W2TiMoS8 in Pmm2 by r²SCAN+rVV10 => a 3.200 Å, cell length b 12.28 Å, lattice parameter c 5.588 Å, ρ_calc 5.805 g/cc, mean NN distance 2.404 Å, average distance from Ti to its 6 nearest neighbors 2.421 Å
Ca₂RhPdN in P4/mmm, tetragonal, C-for-N substitution (CN), 1 out of 6 by r2SCAN => a 4.972 Å, lattice parameter c 3.760 Å, ⟨d⟩ from the doped site to its 2 NNs 1.834 Å, ΔV_atom/V_atom 0.735 %
TiNb₃S₆ in P6₃22, hexagonal, Mn-for-Ti substitution (MnTi), 1 out of 4 by PBEsol => a 5.720 Å, lattice parameter c 12.28 Å, ⟨d⟩ from the doped site to its 6 NNs 2.436 Å, ΔV_atom/V_atom -0.254 %
LaGa₂Si₂ in P-3m1, trigonal by r2SCAN => a 4.294 Å, lattice parameter c 6.827 Å, ρ_calc 5.096 g/cc, mean NN distance 2.639 Å, shortest interatomic distance 2.514 Å
Ti₂Ga in I4/mmm, tetragonal, Zr-for-Ti substitution (ZrTi), 1 out of 18 by r2SCAN => a 3.201 Å, lattice parameter c 9.624 Å, ⟨d⟩ from the doped site to its 14 NNs 2.995 Å, ΔV_atom/V_atom 1.640 %
double perovskite Sr₂LuBiO₆ by r2SCAN => a 5.858 Å, cell length b 5.949 Å, lattice parameter c 10.18 Å
Y3Ga2Ge2 in C2/m by r2SCAN => a 10.71 Å, cell length b 4.229 Å, lattice parameter c 7.466 Å, ρ_calc 5.912 g/cc, mean NN distance 2.704 Å, conventional unit-cell parameter β 113.7 degrees
Si₂CN₄ in Aea2, orthorhombic, Mn-for-Si substitution (MnSi), dopant: Mn, 12.5% by HSE06 => a 5.488 Å, cell length b 13.92 Å, lattice parameter c 4.867 Å, ⟨d⟩ from the doped site to its 4 NNs 1.837 Å, ΔV_atom/V_atom 0.012 %
Ge₅Si₇ in Pmm2, orthorhombic, Sn-for-Ge substitution (SnGe) (site 4 of 5), dopant: Sn, 20% by HSE06 => a 3.959 Å, cell length b 3.967 Å, lattice parameter c 16.83 Å, ⟨d⟩ from the doped site to its 4 NNs 2.559 Å, ΔV_atom/V_atom 4.042 %
MgNi₂AuN in P4/mmm, tetragonal by r2SCAN => a 3.810 Å, lattice parameter c 4.137 Å
ScVAu₄ in P4/mmm, tetragonal, Ag-for-Au substitution (Ag_Au) (next to 5 Au, 4 Sc and 1 V), 1 out of 16 by r2SCAN => a 3.479 Å, lattice parameter c 8.641 Å, ⟨d⟩ from the doped site to its 10 NNs 2.867 Å, ΔV_atom/V_atom -0.110 %
IrInO₄ in P2₁/c, monoclinic, N-for-O substitution (NO) (next to 2 In and 1 Ir), 1 out of 16 by r2SCAN => a 5.695 Å, cell length b 4.727 Å, lattice parameter c 5.525 Å, ⟨d⟩ from the doped site to its 3 NNs 2.064 Å, ΔV_atom/V_atom 0.260 %